Calculated properties

Compound; Symmetry; Case; Theory; Remark; Isotropic component of the ⁹¹Zr hyperfine tensor [MHz]
monoclinic ZrO2; -; defect pair of interstitial H and interstitial H, charge -1, spin 1/2, about C1 symmetry, nucleus: Zr with 7 O at 2.05 to 2.28 Å, 5.72 Å from the atom with the most spin; HSE06; "hardly checked against measurements for such a metal; this charge is never the stable one; much of the isotropic part may be the PAW potential's error; the isotropic part is numerically unsure by about 3 MHz; the orbital term is left out, and may be large; the isotropic part lacks core polarization"; -5.72
ordered Hf0.5Zr0.5O2; Pc, #7; defect pair of interstitial H and an O interstitial, polar orthorhombic phase, Hf and Zr in alternate (001) planes, charge 0, spin 1/2, about C1 symmetry, nucleus: Zr with 7 O at 2.10 to 2.24 Å, 3.6 Å from the atom with the most spin; PBEsol on HSE06 geometries; "this charge is never the stable one; the isotropic part is numerically unsure by about 3 MHz; the isotropic part lacks core polarization"; 7.20
ZrSiO4; I41/amd, #141; Zr vacancy, charge +1, spin 1/2, about C1 symmetry, nucleus: Zr with 8 O at 2.00 to 2.38 Å, 2.38 Å from the atom with the most spin; PBEsol on HSE06 geometries; "the state is in doubt; the isotropic part is numerically unsure by about 3 MHz; the isotropic part lacks core polarization"; 6.24
low quartz (SiO2); -; defect pair of a Zr atom occupying a Si lattice site and an O interstitial, charge +2, spin 1, about C1 symmetry, nucleus: Zr with 5 O at 1.89 to 2.36 Å, part of the defect, 3.45 Å from the atom with the most spin; HSE06; "the isotropic part is numerically unsure by about 3 MHz; the isotropic part lacks core polarization"; 0.40
monoclinic HfO2; P21/c; Zr on Hf's site, charge -1, spin 1/2, about C1 symmetry, nucleus: Zr with 7 O at 2.11 to 2.30 Å, part of the defect and with the most spin; r²SCAN on HSE06 geometries; "hardly checked against measurements for such a metal; much of the isotropic part may be the PAW potential's error; the isotropic part is numerically unsure by about 3 MHz; the orbital term is left out, and may be large; the isotropic part lacks core polarization; in a test radical the isotropic part was over 25% off the all-electron value"; 68.1